We ran r2SCAN molecular dynamics on the recoil ejection of SiCl(NH2) from the surface of NH₂- and NH-bearing amorphous Si₃N₄ in reconstructed form, with HCl added at 3.4 per nm² (kick along the outward normal to the group SiCl(NH2) as a whole, which has 2 Si-N bonds to the surface and whose Si lies 1.89 Å below the highest atom, 1.16 nm² cell at 0 K, one trajectory after a recoil of 17.62 eV) (remark: a learned potential made the glass) and found that its force pulling the SiCl(NH2) back (at 92.47 fs) is 0.20 eV/Å, its force pulling the SiCl(NH2) back (at 110.47 fs) is 0.07 eV/Å and its force pulling the SiCl(NH2) back (at 127.6 fs) is 0.03 eV/Å.